We ran vdW-DF2 on HfWSi2C4 [P3m1, #156] (ordered P3m1 structure with 10% unlike-atom pairs) (remark: doubtful: it includes the strain energy of another functional's geometry) and found that its formation enthalpy is -0.03 eV/atom.
We ran DFT-HSE06 on LiZrIrSi [F-43m, #216] and found that its formation enthalpy is -0.98 eV/atom.
When SnSiO4 [P321] is calculated with DFT-r2SCAN, the formation enthalpy is -2.21 eV/atom.
When RbTlHg2Sb2 [P-3m1, #164] is calculated with DFT-HSE06, the formation enthalpy is -0.21 eV/atom.
We ran MACE-MPA-0 (machine-learned potential) on Mn5Co [P-62m] and found that its formation enthalpy is -0.05 eV/atom.
When Hf2WSi2Ge [Cmmm, #65] is calculated with optB88-vdW (remark: doubtful: it includes the strain energy of another functional's geometry), the formation enthalpy is -0.16 eV/atom.
When ScSnBr5 [Immm, #71] is calculated with DFT-r2SCAN, the formation enthalpy is -1.48 eV/atom.
We ran LAK on Al4Ti3O12 [R-3, #148] (remark: doubtful: it includes the strain energy of another functional's geometry) and found that its formation enthalpy is -3.31 eV/atom.